[r²SCAN] LaNi₂Al₃ (space group P6/mmm, No. 191), neutral vacant La site, 36-atom cell: density of states within about 0.4 eV of the Fermi level = 0.647 states/eV per atom
[TPSS] AgAlSnSe4 (space group Imma), Hg substituting for Al, 1 in 4 (remark: doubtful: it includes the strain energy of another functional's geometry): substitution energy = 2.61 eV
[PET-OMat-S (machine-learned potential)] Ca₂SnTe₃ (space group Immm, No. 71): energy of formation = -1.19 eV per atom
[MACE-MPA-0 (machine-learned potential)] BaSi2 (space group P6/mmm), W substituting for Si, 1 in 24: substitution energy = 1.62 eV
[r2SCAN+SOC] MgCdZn₂Se₄ (space group Pmm2, No. 25), Hg-for-Mg substitution, 1 in 4 (remark: doubtful: it includes the strain energy of another functional's geometry): substitution energy = 2.40 eV
[r²SCAN] Zr₃PdCu₂Al₃ (space group P6̄2m, No. 189), Zn-for-Cu substitution, 1 in 12: substitution energy = -0.24 eV
[r2SCAN+D3(BJ)] NaBS₂ (space group R3̄c, No. 167), Se-for-S substitution (2-fold site), 1 in 24: substitution energy = 0.80 eV
[PBEsol+DMFT] Sc₂Rh₄TlAl (space group P4/mmm, No. 123): largest lasting moment of a d shell in the paramagnet = 0.028 μB, largest instantaneous moment of a d shell = 1.164 μB, mass enhancement of the quasiparticles = 1.061